First-principles data

| Compound | Space group | System | Method | Remark | Magnetic moment [μB per atom] |
|---|---|---|---|---|---|
| monoclinic CoTaNbO6 | Cm | - | PBE | - | 0.33 |
| rhombohedral MnBi2Te4 | R-3m | freestanding sheet, layer number N = 1 | optB88-vdW | - | 0.71 |
| monoclinic nickel chromate | C2/m | - | PBE+D3(BJ) | - | 0.33 |
| β-cesium chromium trichloride (010) surface | - | t_film = 10.7 Å | PBEsol | not the ground state | 0.80 |
| Mn2CoNi | P4/mmm | (110) surface, 6.1 Å film | PBE | - | 2.09 |
| lithium iron arsenide | - | thin film exposing the (100) face, roughly 8 Å in thickness, outermost Li sites occupied by Ag | LDA | - | 0.48 |
| orthorhombic NiFe (001) surface | Cccm | t_film = 6.2 Å | PBE | - | 1.73 |
| hexagonal La2ScFeO6 | P-6m2 | - | PBE | not the ground state | 0.43 |
| nickel(II) oxide | - | freestanding sheet | PBEsol | - | 0.52 |
| orthorhombic V2SnMoO8 | Immm | - | LDA | - | 0.27 |
| tetragonal Fe4Co (001) surface | I4/mmm | t_film = 7.0 Å | WC | - | 2.51 |
| zirconium | - | thin film exposing the (0001) face, roughly 13 Å in thickness, outermost Zr sites occupied by Ti | PBEsol | - | 0.32 |
| rhombohedral EuSrAsI | R3m | - | PBEsol | - | 1.75 |
| CdCl2-type nickel(II) chloride | - | - | PBE+D3(BJ) | - | 0.67 |
| CoCu2 | I4/mmm | - | WC | - | 0.54 |
| rhombohedral Ti2AlGaO6 | R3 | - | PBEsol | - | 0.20 |